First-principles data

rhombohedral Cd6MgSe6Te (R3m), neutral cadmium-site vacancy (VCd) (site 3 of 6), 42-atom cell, from the pure elements by r²SCAN -> E_f 4.0 eV
tetragonal Sn4Pt3RhCa2 (P-4m2), neutral antisite platinum on the tin sublattice (PtSn) (site 2 of 3), 30-atom cell, from the pure elements by PET-OMAD-S (machine-learned potential) -> E_f 0.7 eV
rhombohedral BiSn4Te5 (R-3m), neutral tellurium-site vacancy (VTe) (site 1 of 3), 30-atom cell, from the pure elements by PBEsol (remark: doubtful: it relaxed to a cell whose proportions differ from the given one's by over 8%) -> E_f 1.4 eV
triclinic AlGa6As4Sb3 (P1), neutral antisite gallium on the antimony sublattice (GaSb) (site 3 of 3), 28-atom cell, from the pure elements by r²SCAN (remark: doubtful) -> E_f 1.4 eV
triclinic AlIn4N2As3 (P1), neutral oxygen interstitial defect (O_i), 30-atom cell, from the pure elements by SevenNet-0 (machine-learned potential) -> E_f -2.2 eV
orthorhombic SnPd4 (Fdd2), neutral antisite palladium on the tin sublattice (PdSn), 30-atom cell, Pd-rich by PET-MAD-S 1.6 (machine-learned potential) -> E_f 0.2 eV
monoclinic SnCd3Pb4Se8 (Pm), neutral cadmium-site vacancy (VCd) (site 1 of 3), 32-atom cell, from the pure elements by LDA (remark: doubtful: it includes the strain energy of another functional's geometry) -> E_f 1.2 eV
tetragonal Zn3FeY4 (P4/mmm), neutral antisite zinc on the yttrium sublattice (ZnY) (8-fold site), 32-atom cell, from the pure elements by r²SCAN (remark: doubtful: the run may have ended in a false, metastable or unconverged electronic or spin state) -> E_f 0.4 eV
rhombohedral LuNa3Cl6 (R3), neutral sodium-site vacancy (VNa) (site 3 of 3), 30-atom cell, from the pure elements by r2SCAN+D4 -> E_f 5.6 eV
monoclinic WSnAl2O8 (Cm), neutral interstitial aluminum (Al_i), 36-atom cell, from the pure elements by PBEsol -> E_f -3.3 eV
monoclinic AlInPAs (Cm), neutral aluminum-site vacancy (VAl) (next to 1 As and 3 P), 36-atom cell, from the pure elements by PBEsol (remark: doubtful) -> E_f 4.4 eV
CaY3Ag4 (P4/mmm), neutral Y interstitial, 32-atom cell, from the pure elements by HSE06 (remark: doubtful: it includes the strain energy of another functional's geometry) -> E_f 3.5 eV
trigonal TiTa2C3 (P-3m1), neutral antisite titanium on the tantalum sublattice (TiTa) (site 1 of 2), 48-atom cell, from the pure elements by PBEsol -> E_f -0.9 eV
trigonal SnVS3Te (P3m1), neutral vanadium-site vacancy (v_V), 24-atom cell, from the pure elements by HSE06+D3(BJ) (remark: doubtful: it includes the strain energy of another functional's geometry) -> E_f 3.8 eV
trigonal Nb2TiPtS8 (P3m1), neutral oxygen interstitial defect (O_i), 36-atom cell, from the pure elements by rVV10 -> E_f -0.5 eV
orthorhombic technetium tribromide (Pmmn), neutral bromine-site vacancy (VBr) (site 1 of 4), 32-atom cell, Br-rich by r2SCAN+rVV10 -> E_f 2.8 eV